Computed values

PbCdHgSn2S5 (I4mm) by DFT (PBE) => electronic density of states near the Fermi level (within about 0.4 eV) 0.179 states/eV per atom
InGa2Al3As6 (Cm), (010) surface, 18.3 Å film by DFT (PBEsol) => mean NN distance 2.464 Å, separation of the film's two opposite outermost atomic planes 17.07 Å, shortest interatomic distance 2.423 Å
TiNbSi4 (Amm2), neutral missing Ti atom (v(Ti)), 30-atom host supercell by DFT (PBE) => electronic density of states near the Fermi level (within about 0.4 eV) 0.333 states/eV per atom
In2SeS (P-6m2), neutral missing In atom (v(In)) (next to 1 In and 3 S), pure-element reservoirs, 32-atom supercell by DFT-LDA (remark: doubtful: it includes the strain energy of another functional's geometry) => ΔEf 3.05 eV
HfSiO4 (hafnium silicate) (Cmmm) by DFT (PBE) => directional harmonic mean hole mass ⟨1/mh*⟩⁻¹ 1.717 m0
MgZnO2 (R3m), neutral missing O atom (v(O)) (next to 3 Mg and 1 Zn), pure-element reservoirs, 28-atom supercell by MACE-MPA-0 (machine-learned potential) => ΔEf 5.89 eV
Mg2Cl3Br (P-6m2) by DFT-LDA => directional harmonic mean hole mass ⟨1/mh*⟩⁻¹ 2.859 m0
SnPtS4 (P2/m) by PBE+D3(BJ) => volume 20.0 A^3/atom
SnZnSi2O6 (C2/c), (001) facet, 7.7 Å slab by PBE0@PBE => calculated direct band gap 5.031 eV
Sc5InN6 (C2/m), (100) facet, 9.6 Å slab by DFT (PBE) => EA 2.92 eV
TiSi3C4 (P3m1), (11-20) facet, 7.8 Å slab by DFT (PBE) => EA 4.07 eV
Mo2Co2Ni (I4/mmm), (110) facet, 7.4 Å slab by DFT (PBEsol) => calculated bandgap energy 0.00 eV
BiSb (bismuth antimonide) (Pm-3m) by PBE+D3 (remark: doubtful) => electronic density of states near the Fermi level (within about 0.4 eV) 0.621 states/eV per atom
TaP (P-6m2), (11-20) surface, 8.3 Å film by DFT-LDA => E_vac − EF 4.47 eV
LaAlO3 (Imma) by DFT (PBEsol) => calculated bandgap energy 3.73 eV [measured: LaAlO3 (perovskite): band gap = 5.6 eV (d-state bandgap)]
In3AlN4 (Pm) by SevenNet-l3i5+D3(BJ) (machine-learned potential) => volume 14.3 A^3/atom
ZrTiO4 (zirconium titanate) (Pmc2_1), Cl replacing O (Cl(O)) (next to 1 Ti and 2 Zr), site fraction 1/16 by WC => net spin magnetisation per cell 1 μB, maximum local spin moment 0.273 μB
In2TeS, sheet by hybrid DFT (HSE06) (remark: doubtful: it includes the strain energy of another functional's geometry) => alloy formation energy referenced to the corresponding InS and InTe sheets 5.226 meV/atom
ScTa3Re2 (Imm2) by PET-OMAD-S (machine-learned potential) => volume 17.7 A^3/atom
MgZnTe2 (P3m1) by PET-MAD-S 1.6 (machine-learned potential) => E_form -0.82 eV/atom
Ga3AlAs4 (Amm2) by DFT (PBE) => a-axis lattice constant 4.067 Å, cell parameter along the b axis 8.125 Å, cell parameter along the c axis 11.48 Å
BaSrTiHfO6 (I-4) by DFT (PBEsol) => E_form -3.38 eV/atom
Hf3CrN4 (P4/mmm) by DFT (r2SCAN) => a-axis lattice constant 3.163 Å, cell parameter along the c axis 8.861 Å, ρ_calc 12.05 g cm⁻³, mean NN distance 2.155 Å, Hf–neighbour distance averaged over the 6 closest atoms 2.237 Å
CoAuGeSi (Pmn2_1) by DFT (PBEsol) => volume 14.6 A^3/atom